* Tl$_4$CePm$_3$S$_8$ (R$\bar{3}$m, rhombohedral): r2SCAN+rVV10 energy separation to the next valence band of the same spin 0.93 eV, energy separation between the spin-up and spin-down valence-band maxima 0.90 eV